First-principles data

At the PBE0-D3(BJ) level, the gas-phase reaction AuMe(OH2) → AuMe + H2O shows a Au-O distance to the leaving ligand in the reactant of 2.228 Å, a total Wiberg-Mayer bond order to the leaving ligand of 0.17, a relaxed force constant of the bond that breaks of 84 N/m, a Bader charge on the leaving ligand in the reactant of 0.09 e and an electronic dissociation energy to unrelaxed fragments of 73 kJ/mol.